amorphous GaZnO_x (Ga/Zn = 1/2), O atom (bonded to 1 Ga and 3 Zn at 1.86 to 2.04 Å), melt-quench model no. 4, without defects by DFT-r2SCAN (remark: such values missed their lab check; a learned potential made the glass) => quadrupole coupling C_Q of ¹⁷O 2.48 MHz, field-gradient asymmetry η 0.62
amorphous InGaO_x (In/Ga = 1/5), O atom (bonded to 3 Ga; 2.73 Å from the defect) at an O vacancy (charge 0; the missing O was bonded to 3 Ga; nearest metals Ga at 1.5 Å, Ga at 1.5 Å, Ga at 3.4 Å, Ga at 3.7 Å and Ga at 3.7 Å) by HSE06 on r²SCAN geometries (remark: such values missed their lab check; a learned potential made the glass; includes a lasting rearrangement of the glass) => quadrupole coupling C_Q of ¹⁷O 6.17 MHz
Si(110) surface with each outermost Si atom capped by one H atom, F atom (in C5H3F6O2; bonded to C; one of 6 alike) of reacted hexafluoroacetylacetone (enol) (turned into C5H3F6O2 (with H from the slab, on Si)), adsorption density 0.80 nm⁻² by HSE06 ΔSCF on r²SCAN+rVV10 geometries (remark: its lab check passed, but had no case like this; other products may be lower) => core-level F 1s binding energy (from the vacuum level of the adsorbate-free surface, calibrated to one measured line) 693.02 eV
an extra P atom in amorphous Cu50Zr50, relaxed from the largest voids, mean over sites by RPBE on r²SCAN geometries (remark: the same calculation in r2SCAN missed its lab check; a learned potential made the glass; some hops end in hardly any well; single hops understate the barrier to diffusion) => barrier of the easiest single hop 0.99 eV